compound & space group & theory & excess of the least direct gap over the band gap by DD-r2SCANH [eV] \\
\hline
NaBeSb & P$\bar{6}$m2, hexagonal & DD-r2SCANH with spin-orbit coupling & 1.35 \\
CaZnOS (calcium zinc oxysulfide) & P6$_3$mc, hexagonal & DD-r2SCANH with spin-orbit coupling & 0.00 \\
tetragonal F5KOU & I4mm, tetragonal & DD-r2SCANH with spin-orbit coupling & 0.00 \\
Cs$_2$InGaBr$_6$ & Fm$\bar{3}$m, cubic & DD-r2SCANH with spin-orbit coupling & 0.76 \\
Mg$_3$Al$_4$Si$_3$N$_{10}$ & P1, triclinic & DD-r2SCANH & 0.32 \\
NaLiThN2 & P-3m1 & DD-r2SCANH with spin-orbit coupling & 0.07 \\
RbInTe2 & I4/mcm & DD-r2SCANH with spin-orbit coupling & 0.53 \\
Na$_2$MgC$_4$ & P$\bar{4}$m2, tetragonal & DD-r2SCANH & 0.07 \\
AgAuBr$_4$ & C2/c, monoclinic & DD-r2SCANH with spin-orbit coupling & 0.27 \\
Ir2MoO6 & P312 & DD-r2SCANH with spin-orbit coupling & 0.13 \\
Li3TeF & Pm-3m & DD-r2SCANH with spin-orbit coupling & 0.00 \\